Crystal & Symmetry & Case & Method & Remark & Result \\
\hline
Cu2SiSe3 & Imm2, No. 44 & P = 0.5 GPa & optB88-vdW & - & electronic DOS in a window of about ±0.2 eV centered on the Fermi energy 0.122 states/eV per atom \\
AgCu & Fd-3m, No. 227 & - & PBEsol & doubtful & electronic DOS in a window of about ±0.2 eV centered on the Fermi energy 0.314 states/eV per atom \\
PtCoB2 & Amm2, No. 38 & - & WC & - & electronic DOS in a window of about ±0.2 eV centered on the Fermi energy 0.434 states/eV per atom; Fermi velocity averaged over the Fermi surface 3.923 10⁵ m/s \\
NiHf6Ge2 & P-62m, No. 189 & uniaxial strain ε = -0.5% along [0001] & PBEsol & - & electronic DOS in a window of about ±0.2 eV centered on the Fermi energy 0.866 states/eV per atom; strain energy 0.143 meV/atom; σ_uniaxial (tensile > 0) -0.531 GPa \\
InZrMg2 & P4/mmm, No. 123 & - & LDA & - & electronic DOS in a window of about ±0.2 eV centered on the Fermi energy 0.489 states/eV per atom; Fermi velocity averaged over the Fermi surface 4.404 10⁵ m/s \\
Sb3AlN3As & Pm, No. 6 & - & PBEsol & - & electronic DOS in a window of about ±0.2 eV centered on the Fermi energy 0.253 states/eV per atom \\
InAsO2 & R-3m, No. 166 & keeping the InScO2 lattice & PBEsol & - & electronic DOS in a window of about ±0.2 eV centered on the Fermi energy 0.180 states/eV per atom; Fermi velocity averaged over the Fermi surface 9.176 10⁵ m/s \\
Al2Pt2LaB & P4/mmm, No. 123 & - & MS-PBEl & - & electronic DOS in a window of about ±0.2 eV centered on the Fermi energy 0.547 states/eV per atom \\